DFT results

HISS predicts that an O vacancy with added NH near the interface of amorphous Al2O3 on ZnO(11-20) (0.5 Å into the amorphous Al2O3 from interface 1) (remark: one site in one model; a lower structure may be missing; not checked against measurements) has an E_bind (> 0 for bound) with respect to free NH•, E_F at CBM(ZnO) of 4.84 eV.
HISS gives V_O with NH added, near the amorphous SiO₂/amorphous InGaZnO₄ interface (1.6 Å into the amorphous SiO2 from interface 1) (remark: one site in one model; not checked against measurements) an energy released on binding a free NH radical (positive if bound), charge 0 throughout of 7.06 eV, a NH binding energy referenced to the isolated radical (Fermi level at the center of the amorphous InGaZnO₄ bandgap, positive if favorable) of 3.04 eV and an E_b(NH) (free-radical reference, E_F = E_CBM of a-InGaZnO₄, positive if bound) of 6.59 eV.